Computed values

Crystal	Space group	System	Theory	Remark	Result
lanthanum fluorosulfide	P6̄m2	(112̄0)-oriented surface, 16.4-Å-thick slab	r2SCAN meta-GGA	-	VBM depth below vacuum 5.25 eV
CdI₃	C2	Se replacing I (SeI) (site 2 of 4), on 1 of 36 sublattice sites	r2SCAN meta-GGA	-	cell parameter a 13.21 Å; cell parameter along the b axis 6.904 Å; c lattice constant 9.412 Å; mean dopant–neighbour distance over the 2 closest atoms 2.754 Å; change in average atomic volume -0.611 %
La₃Au₂Ag₃	P31m	Pd replacing Au (PdAu), on 1 of 6 sublattice sites	r2SCAN meta-GGA	-	cell parameter a 7.589 Å; c lattice constant 4.069 Å; mean dopant–neighbour distance over the 9 closest atoms 3.041 Å; change in average atomic volume -0.646 %
Ca₂PtO₄	Pbam	(100)-oriented surface, 14.3-Å-thick slab	MACE-MPA-0+D3(BJ) (machine-learned potential)	-	surface energy γ 2.01 J m-2
CaBe₂N₂	I4/mcm	P replacing N (PN), on 1 of 16 sublattice sites	HSE06 hybrid DFT	-	calculated largest energy gap near the Fermi level 3.128 eV; calculated energy separation between the highest filled and lowest empty states 3.128 eV
Pt₂NiAgCu₈	P2/m	neutral Cu vacancy (VCu) (site 3 of 5), 24-atom cell, chemical potentials of the pure elements	GGA-PBEsol	-	E_f 1.64 eV
PtAu	P4/nmm	-	HISS	-	DOS within ~0.4 eV of EF 0.459 states/eV per atom
barium iron tantalate	P4/mmm	neutral O vacancy (VO) (next to 2 Fe), supercell size: 30 atoms	r2SCAN meta-GGA	not the ground state	DOS within ~0.4 eV of EF 0.166 states/eV per atom; spin polarization near EF -79.11 %; net spin magnetic moment per cell 13.11 Bohr magnetons; largest local magnetic moment (spin contribution) 3.831 Bohr magnetons